DFT results

crystal	space group	system	method	remark	result
YSc₅WO₁₂ (yttrium scandium tungsten oxide)	P1, no. 1	+1% isotropic strain within the (001) plane	GGA-PBEsol	-	static dielectric constant ε0 30.5
C3 Mg2 N6 Zn1	C2/m, no. 12	pressurized to 4 GPa	r²SCAN	-	atomic volume 10.4 Å³ per atom
Mg2Zn3SSe4	R3m	-	HSE	-	minimum optical phonon frequency ω_min at the Γ point (imaginary modes negative) 37.51 1/cm
Co₃Ag₂Cu intermetallic	C2/m, no. 12	in the Co₃Ag₂Al lattice	PET-OMat-S (machine-learned potential)	-	minimum optical phonon frequency ω_min at the Γ point (imaginary modes negative) 71.42 1/cm
C1 Hf2 N4	P-3m1, no. 164	-	LDA	-	ΔHf -1.39 eV per atom
Pt₂AgZn intermetallic	P4/mmm, no. 123	-	HSE	without LO-TO splitting	highest phonon wavenumber at q = 0 (without LO–TO splitting) 215 1/cm
Sr2GeO4	I4/mmm	+1% biaxial strain in the (001) plane	GGA-PBEsol	-	minimum optical phonon frequency ω_min at the Γ point (imaginary modes negative) 122.9 1/cm; mean electronic dielectric constant ε∞ 4.100; mean long-wavelength refractive index 2.025; linear birefringence (e-ray index minus o-ray index) -0.009
WPt₂In intermetallic	P4/mmm, no. 123	-	HSE	-	calculated energy gap 0.00 eV
TiTa₂V₃C₃ (titanium tantalum vanadium carbide)	P3m1, no. 156	-	PET-OMat-S (machine-learned potential)	-	Hill shear modulus 80.19 GPa; Hill-averaged Young's modulus 212.9 GPa; second-order elastic constant C11 389.4 GPa; second-order elastic constant C12 118.4 GPa; second-order elastic constant C13 115.0 GPa; second-order elastic constant C33 373.1 GPa
NbNi₂ intermetallic	Fd-3m, no. 227	-	r2SCAN+rVV10	-	average DOS within approximately ±0.2 eV of the Fermi level 1.657 states/eV per atom
AgHg₂AlS₄ (silver mercury aluminum sulfide)	I-42m, no. 121	-	PET-MAD-S 1.6 (machine-learned potential)	without LO-TO splitting	highest phonon wavenumber at q = 0 (without LO–TO splitting) 424 1/cm
GeS2	P3121	+0.75% biaxial strain in the (0001) plane	CHGNet 0.3.0 (machine-learned potential)	without LO-TO splitting	highest phonon wavenumber at q = 0 (without LO–TO splitting) 334 1/cm